DFT results

O vacancy near the amorphous Al₂O₃/amorphous InGaZn₄O₇ interface, layer: amorphous InGaZn₄O₇, distance from interface 2: 6.7 Å, bonded atoms: 1 Ga + 1 In + 1 Zn by r²SCAN (remark: one site in one model; the glass itself may hold the carrier; not converged with the cell's size; a lower structure may be missing; the same calculation in HSE06 missed its lab check) → transition level above valence band of amorphous InGaZn4O7 (+2/0) 0.90 eV
O vacancy near the amorphous HfO₂/amorphous InGaZn₄O₇ interface, 4.0 Å from interface 2 in a-InGaZn₄O₇, coordinated by 1 Ga and 2 Zn by r²SCAN (remark: one site in one model; one charge is only metastable; the glass itself may hold the carrier; includes a wider rearrangement of the stack; not converged with the cell's size; a lower structure may be missing; the same calculation in HSE06 missed its lab check) → transition level above valence band of amorphous InGaZn4O7 (+2/+1) 2.16 eV, transition level above valence band of amorphous InGaZn4O7 (+2/0) 1.76 eV